Y2RhAl4Ge2 (yttrium rhodium aluminum germanide) [I4/mmm] was studied in HISS, where its theoretical band gap equals 0.00 eV.
Within HLE17, Ti2Mo3S10 (titanium molybdenum sulfide) [Cm] is found to have a theoretical band gap of 0.00 eV.
Within DFT-HSE06, the (110) Zr4CN surface [I4_1md] (10.8 Å film) is found to have a theoretical band gap of 0.00 eV.
A (101)-oriented surface of Zr-Pd-Zn compound Zr2PdZn2 [P4/mbm] (10.0 Å film) was studied in DFT-HSE06, where its theoretical band gap equals 0.00 eV.
A (101)-oriented surface of Sr-Ru-Ga compound SrRuGa [P4/nmm] (3.8 Å film) was studied in HSEsol, where its theoretical band gap equals 0.00 eV.
Within DFT-PBEsol, a (110)-oriented surface of Mn-Fe-Pt-Ni compound MnFe3PtNi3 [P4mm] (3.7 Å film) is found to have a theoretical band gap of 0.00 eV.
A (010)-oriented surface of Rb2CaSn2Se4 (rubidium calcium tin selenide) [C2/m] (4.2 Å film) was studied in DFT-HSE06, where its theoretical band gap equals 1.83 eV.
Within r²SCAN+SOC, MoSi2 (molybdenum silicide) [Pnma] is found to have a theoretical band gap of 0.00 eV.
A (010)-oriented surface of CoNi2Te2 (cobalt nickel telluride) [Ibam] (15.5 Å film) was studied in DFT-r2SCAN, where its theoretical band gap equals 0.00 eV.
Within PBEsol+DMFT, the (10-10) surface of La2Fe3 [P-3m1] (7.0 Å film) is found to have a theoretical band gap of 0.00 eV.
Within HSEsol+SOC, the (110) surface of SrLaAgIn [F-43m] (8.2 Å film) is found to have a theoretical band gap of 0.00 eV.
Sn2SeSTe2 [Pm] was studied in HSEsol, where its theoretical band gap equals 0.00 eV.
Within OFR2, the Hf-In compound Hf5In2 [C2/m] is found to have a theoretical band gap of 0.00 eV.
Within HSEsol, a (11-20)-oriented surface of Ba-La-Co compound BaLa2Co [R3m] (6.1 Å film) is found to have a theoretical band gap of 0.00 eV.
Within DFT-HSE06, the Ca-Y-Pt compound CaYPt2 [P4/mmm] is found to have a theoretical band gap of 0.00 eV.
SrBaCs2Te2F2 [P4mm] was studied in SCAN0, where its theoretical band gap equals 2.59 eV.
Within optB86b-vdW, the (110) Ba2SeTe surface [P4/mmm] (10.1 Å film) is found to have a theoretical band gap of 1.80 eV.
A (110)-oriented surface of Ba-Mg compound Ba5Mg [P4/mmm] (12.3 Å film) was studied in HISS, where its theoretical band gap equals 0.00 eV.
Within HISS, a (10-11)-oriented surface of TaCo6Si6 (tantalum cobalt silicide) [P6/mmm] (10.9 Å film) is found to have a theoretical band gap of 0.00 eV.
A (110)-oriented film of Ti6C5 (titanium carbide) (about 9 Å thick, with Hf for the outermost Ti) was studied in HISS, where its theoretical band gap equals 0.00 eV.
the (001) AlSiP3 surface [Pnma] (9.1 Å film) was studied in revTPSS, where its theoretical band gap equals 0.38 eV.
A (010)-oriented surface of CaO2 (calcium oxide) [C2/c] (8.9 Å film) was studied in DFT-HSE06, where its theoretical band gap equals 3.17 eV.
Within DFT-HSE06, Cu2ZrS3 (copper zirconium sulfide) [C2/m] is found to have a theoretical band gap of 1.42 eV.
Ca5Ag [C2/m] was studied in OFR2, where its theoretical band gap equals 0.00 eV.
Within DFT-HSE06, the (010) RbGeF2Cl surface [P2_1/m] (9.0 Å film) is found to have a theoretical band gap of 4.74 eV.
A (0001)-oriented surface of Ga-Bi compound Ga3Bi [P6_3/mmc] (11.5 Å film) was studied in DFT (LDA), where its theoretical band gap equals 0.00 eV.
SbSe2 [C2/m] was studied in HSE12s, where its theoretical band gap equals 1.24 eV.
The (010) surface of NbCoAl [Pnma] (5.8 Å film) was studied in HSEsol, where its theoretical band gap equals 0.00 eV.
A (110)-oriented surface of Hf-Mo-Ru compound Hf2MoRu [P4/mmm] (6.8 Å film) was studied in HSEsol, where its theoretical band gap equals 0.00 eV.
A (010)-oriented surface of Nb-W compound NbW [Amm2] (9.6 Å film) was studied in DFT-HSE06, where its theoretical band gap equals 0.00 eV.
the (001) Li4SeO5 surface [C2/c] (3.9 Å film) was studied in HSE12s, where its theoretical band gap equals 5.15 eV.
Within HISS, a (010)-oriented surface of Ti-Ni-Cu-Al compound TiNi2CuAl2 [Amm2] (4.2 Å film) is found to have a theoretical band gap of 0.00 eV.